{"formula": "Li2InAlTe4", "sg": "I-4", "xc": "HSE12", "elastic constant C33 [GPa]": 42.51, "elastic constant C44 [GPa]": 19.68, "highest zone-centre vibration of the computed cell [cm⁻¹]": 329.8, "Poisson's ratio (Hill average)": 0.295, "longitudinal speed of sound in a polycrystal [km/s]": 3.261, "transverse speed of sound in a polycrystal [km/s]": 1.760}
{"formula": "Ag3ZnAl6", "sg": "P-3m1", "xc": "SevenNet-l3i5 (machine-learned potential)", "remark": "doubtful: the cell is unstable against strain in DFT", "elastic constant C44 [GPa]": 16.21, "Poisson's ratio (Hill average)": 0.419, "longitudinal speed of sound in a polycrystal [km/s]": 4.287, "transverse speed of sound in a polycrystal [km/s]": 1.603, "elastic Debye temperature [K]": 211.1}